Computed values

When the O self-interstitial in HZO (HfZrO4) (space group Pc) (total magnetic moment 1 μB for q = -1 and 0 μB for q = -2) is calculated with HSE06 (remark: one charge is never the lowest (negative U); such values missed their lab check), the emission width at 0 K (electron capture at charge -1) is 0.65 eV. When CH2CHCH2 adsorbed on Si-terminated IrSi(011) (axes b < a < c) precovered with 5.1 Cl per nm² (1.57 nm² cell) is calculated with rev-vdW-DF2, the net Bader charge on the adsorbate is 0.00 e, the work function change on adsorption is -0.25 eV and the highest harmonic wavenumber of the adsorbate is 3130 cm-1. We ran optB86b-vdW on a bilayer of GaSe-type GaInTe2 (Te-Ga-In-Te from the bottom) in AbbA AbbA stacking (stacking notation starts at the bottom, capitals mark anions) (remark: not checked against measurements) and found that its electrostatic potential step (vacuum above minus below) is -150.1 mV. We ran ωB97M-V/SMD//B3LYP-D4 with no outer waters on the aqueous conversion of [Ge(H2PO4)(OH)(H2O)] (trigonal pyramidal, singlet, ligand bound by 1 phosphoryl O, protonated at phosphoryl O ×2) to [Ge(HPO4)(H2O)] (trigonal pyramidal, singlet, ligand bound by 2 phosphoryl O, protonated at phosphoryl O) (balanced by liquid water; ligand, in any protonation state: phosphate) (remark: not checked against measurements) and found that its standard Gibbs energy change at 25 °C is 23.7 kJ/mol. When V_Si near the interface of HfO2 over SiO2 on Si0.5Ge0.5(001) biaxially strained to Si (7.4 Å into the Si0.5Ge0.5 from interface 1, the upper (001) face of Si0.5Ge0.5 against SiO2, at a site bonded to 4 Si, Fermi level at the VBM of Si0.5Ge0.5, against Si) is calculated with HISS (remark: one site in one model; a nearby site is lower; a lower state of another sort isn't counted; not checked against measurements), the formation energy (charge 0) is 4.46 eV. When one Ar atom in Ga2O3 glass (at the minimum-energy site of one simulation cell, centre 2.26 Å from the closest atom of the guest-free glass, closest contact Ar···O = 2.68 Å) is calculated with rev-vdW-DF2 on r2SCAN+rVV10 geometries (remark: not checked against measurements; a learned potential made the glass; bonds of the glass change), the solution energy (from the free gas, negative if bound) is 1.14 eV. We ran GGA-PBEsol on a single Mg adatom at a B step (with a triangular microfacet) of Zn(0001) (remark: the same calculation in r2SCAN+rVV10 missed its lab check on metal adatoms) and found that its adsorption energy at the step's foot, from the free atom (negative if bound) is -1.643 eV. When the product-side complex on the gas-phase ligand-exchange pathway from GaH(CH3)2 + AlH3 to GaH2(CH3) + AlH2(CH3) (singlet state) is calculated with r2SCAN-D4//ωB97X-D3(BJ) (remark: not checked against measurements), the enthalpy at 298 K relative to the separated reactants is -152.4 kJ/mol. When Ag on Si's site in zinc-blende SiGe (space group F-43m) (an ordered alloy, net spin 1 μB at charge 0 and 2 μB at charge -1) is calculated with HSE06 (remark: the spin is unsure; such barriers missed their lab check, and real ones can be far lower), the Marcus capture barrier (electron capture at charge 0) is 0.75 eV. When a surface O atom (bonded to Hf, and to Ta of the adsorbate; accepting an H bond from O; level with the adsorbate-free surface's top heavy atom) beside the adsorbed product of the step O-H* + Ta(NtBu)(NEt2)3 → O-Ta(NtBu)(NEt2)2* + HNEt2 on hydroxylated monoclinic HfO2(-111), with 2.3 terminal OH and 2.3 bridging OH per nm² (coverage 0.76 per nm²) is calculated with PBEsol ΔSCF on r2SCAN+rVV10 geometries (remark: its lab check passed, but had no case like this; the product may have lower forms), the core-level O 1s binding energy (from the vacuum level of the adsorbate-free surface, calibrated to one measured line) is 535.43 eV and the core-level O 1s binding-energy shift (relative to the substrate's own line) is 0.09 eV. When a substitutional vanadium impurity at the Ti site in tetragonal strontium titanium oxide (charge -1, spin 1, about C1 symmetry, nucleus: Ti with 6 O at 1.85 to 2.04 Å, 3.87 Å from the atom with the most spin) is calculated with HSE06 (remark: not checked against measurements; some of the distortion may be the host's own), the quadrupole coupling eQVzz/h of ⁴⁷Ti is -17.8 MHz and the field-gradient asymmetry η is 0.22. We ran r²SCAN on N on O's site next to interstitial H in bixbyite In2O3 (space group Ia-3) (net spin 1 μB at charge +3 and 0 μB at charge +2, in a metastable form at charge +3) (remark: it has rearranged away from the named sites; one charge is never the lowest (negative U); the pair isn't bound at some charges; one vibration describes it poorly; one charge would lose its carrier to a band; such values missed their lab check) and found that its effective phonon energy (charge +3, along the +3/+2 configuration coordinate) is 23 meV, its Huang Rhys factor (charge +2, from the geometry of charge +3) is 39, its effective phonon energy (charge +2, along the +3/+2 configuration coordinate) is 28 meV and its emission width at 0 K (electron capture at charge +3) is 0.45 eV.